Computed values

Calculations on the C-Si pair (C_{N}–Si_{Al}) in wurtzite aluminium nitride (defect charge +1, Cs point symmetry) with RPBE at r2SCAN's lattice yield a C-Si bond distance at the defect site of 1.821 Å and an interatomic distance d_Si–N from the defect Si, averaged over 3 adjacent N atoms of 1.788 Å.